harmonic transition-state theory on optB88-vdW//rev-vdW-DF2 gives ZnCl* + * → Zn* + Cl* on Ni(111), with * a surface site (remark: the same calculation in rev-vdW-DF2 missed its lab check on barriers) a log10 kf(200 °C) in s⁻¹ of 10.1, a log10 kf(300 °C) in s⁻¹ of 10.4, a log10 kf(400 °C) in s⁻¹ of 10.6 and a log10 of the reverse rate coefficient in s⁻¹ per surface site at 300 °C, for unit coverages of the reacting species of 9.6. DFT-r2SCAN predicts that a Ga atom (with a share of the trapped electrons; neighbours O at 1.85, 1.90 and 1.93 Å; nearest metal Ga at 2.47 Å; 1.4 Å from the defect) at an O vacancy (charge 0; the missing O was bonded to 2 Ga and 1 Zn; nearest metals Ga at 1.4 Å, Ga at 1.4 Å, Zn at 2.1 Å, In at 3.1 Å and Zn at 3.2 Å) in a-InGaZnO (In:Ga:Zn = 1:1:2) (remark: such values missed their lab check; a learned potential made the glass) has a ⁷¹Ga quadrupole coupling constant (C_Q) of -19.0 MHz and an electric field gradient asymmetry parameter of 0.29. r²SCAN with a full core hole predicts that an O atom (neighbours Zn at 1.92 Å (which has 4 O), In at 2.15 Å (5 O), In at 2.39 Å (6 O), In at 2.41 Å (6 O)) in amorphous In-Zn mixed oxide with a molar In-to-Zn ratio of 1:1 (pristine, quenched model 4, 1 eV broadening, energies calibrated against the measured ZnO peak) (remark: such values missed their lab check; a learned potential made the glass) has an O K-edge absorption onset at a cross section of 0.25 Mb of 531.21 eV, a center of gravity of the O K-edge absorption from 528 to 548 eV of 538.05 eV, a 1st peak energy in O K-XANES (of 3 peaks) of 533.3 eV, an O K-edge XAS peak position (peak 2 of 3) of 537.0 eV and a hν at O K-edge XAS peak 3 of 3 of 539.0 eV. DFT-HSE06 predicts that interstitial H near the interface of SiO2 on Si(001) under 1.5% biaxial compression (0.5 Å into the amorphous SiO2 from interface 1, bonded to 1 Si at charge +1, bonded to 1 Si at charge -1, Fermi level at the VBM of Si, against H2 molecules) (remark: one site in one model; not checked against measurements) has a formation energy of the defect with charge q = +1 of -0.61 eV.